Simulation summary

[BEEF-vdW] TaCr2Mn [F-43m]: lowest optical phonon frequency at Γ (imaginary shown as negative) = 221.0 cm⁻¹
[HSE06] Pd3In [Pm-3m], +1.6% uniaxial strain along [110], other dimensions held: lowest optical phonon frequency at Γ (imaginary shown as negative) = 109.7 cm⁻¹